Calculations on Sr2CrNbO6 [C2/m, #12] (ferromagnetically ordered) with PBEsol yield an elastic Debye temperature of 469.8 K. Calculations on InGa6As4Sb3 [Cm] with PET-OMat-S (machine-learned potential) yield an elastic Debye temperature of 266.1 K. Calculations on Ni8Sn3 [C2/m] with PBEsol yield an elastic Debye temperature of 349.6 K. Calculations on Pd2AgSn [P4/mmm, #123] with PBEsol yield an elastic Debye temperature of 250.1 K.